{"formula": "Ru at the Σ5 (310)[001] symmetric tilt grain boundary of Ir (fcc)", "case": "replacing Ir, 4.28 solute atoms per nm²", "xc": "PBEsol + Landauer transport", "remark": "the same calculation in r2SCAN missed its lab check on pure metals' clean boundaries; may not be converged", "solute-induced increase in specific grain boundary resistance [fΩ m²]": 0.048, "RA product [fΩ m²]": 0.832, "average electron reflection coefficient [%]": 63.1, "Landauer conductance per unit area [×10¹⁵ S/m²]": 0.7586}
{"formula": "Ti at the (221)[1-10] Σ9 STGB of bcc Mo", "case": "replacing Mo, 1.12 solute atoms per nm²", "xc": "r2SCAN + Landauer transport", "remark": "this method missed its lab check on pure metals' clean boundaries; may not be converged", "solute-induced increase in specific grain boundary resistance [fΩ m²]": -0.079, "RA product [fΩ m²]": 0.814, "average electron reflection coefficient [%]": 49.3, "Landauer conductance per unit area [×10¹⁵ S/m²]": 0.6060}